Calculated properties

- initially bare C-type (bixbyite) In2O3(111) after 2-for-1 substitution of F for O at 6.8 O sites per square nanometer, reaction O(surface) + F2(g) → 2 F(surface) + 1/2 O2(g), 1.78 nm² surface cell: rev-vdW-DF2//r2SCAN+rVV10 (remark: not checked against measurements; a rebuilt layer, which a real surface needn't reach) mean differential reaction energy over the range from zero to this coverage -4.34 eV